DFT results

Crystal & Symmetry & Case & Functional & Remark & Result \\
\hline
monoclinic Ta$_{2}$W$_{2}$Se$_{7}$Te & Pm, No. 6 & Nb$_\text{Ta}$ center (next to 6 Se), 12.5% Nb & HSE06+D3(BJ) & doubtful: the cells may differ in a second way, such as a distortion that only some of them made, so their differences needn't come from the stated change & density of states within about 0.4 eV of the Fermi level 0.284 states/eV per atom \\
rhombohedral Sc$_{4}$Rh$_{2}$NiGa & R-3m, No. 166 & Hf$_\text{Sc}$ center (next to 1 Ga, 3 Ni, 4 Rh and 6 Sc), 1 in 16 & DFT (PBEsol) & - & density of states within about 0.4 eV of the Fermi level 0.613 states/eV per atom \\
monoclinic Ru$_{6}$Pt & C2/m, No. 12 & (100) facet, 8.8 Å film & r2SCAN meta-GGA & - & computed band gap 0.0 eV \\
Ni2AgIn2 & - & (0001) film, about 10 Å thick (on the ordered crystal's own axes), with Al for the outermost In & HSEsol+SOC & - & density of states within about 0.2 eV of the Fermi level 0.416 states/eV per atom \\